Benchmark for HfSSe (P-3m1)

Electronic dielectric constant: lab: 9.8 (CdI2 type, in the basal plane, 298 K, infrared reflectance) | calculated: PBE+D3(BJ) 11.08
Lattice constant a: lab: 3.682 Å (CdI2 type); 3.694 Å (CdI2 type) | calculated: r2SCAN+D3(BJ) 3.682 Å; rev-vdW-DF2 3.673 Å; PBE+D3(BJ) 3.657 Å; r2SCAN+rVV10 3.69 Å
Lattice constant c: lab: 6.061 Å (CdI2 type); 6.006 Å (CdI2 type) | calculated: rev-vdW-DF2 12 Å; r2SCAN+rVV10 12.1 Å; r2SCAN+D3(BJ) 12.07 Å; PBE+D3(BJ) 11.85 Å
Static dielectric constant: lab: 37 (CdI2 type, in the basal plane, 298 K, infrared reflectance) | calculated: PBE+D3(BJ) 36.57